Computed values

Compound & Space group & System & Functional & Remark & log₁₀ solubility of He (He/host atomic ratio) at 100 °C & log₁₀ solubility of He (He/host atomic ratio) at 400 °C & log₁₀ solubility of He (He/host atomic ratio) at 800 °C \\
\hline
cubic AlNi$_3$ & Pm$\bar{3}$m & He interstitial defect (He$_{\mathrm{i}}$), He partial pressure 1 bar, compound phases not considered & RPBE on rescaled r2SCAN geometries & not checked against measurements; run without spin, though r2SCAN would give the crystal moments & -64.8 & -38.5 & -26.4 \\
cubic AlSc & Pm$\bar{3}$m & He interstitial defect (He$_{\mathrm{i}}$), He partial pressure 1 bar, compound phases not considered & PBEsol on rescaled r2SCAN geometries & not checked against measurements & -44.0 & -27.1 & -19.2 \\